Ta12Cr (R-3m) by r²SCAN → intraband plasma frequency 2.38 eV, vF,rms 2.61 ×10⁵ m/s, figure of merit ρ0λ 25.4 ×10⁻¹⁶ Ω m², lowest Drude plasma frequency 2.07 eV, maximum Drude plasma frequency 2.52 eV, resistivity scaling figure of merit ρλ for the best axis 25.0 ×10⁻¹⁶ Ω m²
Rb2RhF6 (P-3m1) by HSE → max abs(m) in Rh atomic spheres 0.63 Bohr magnetons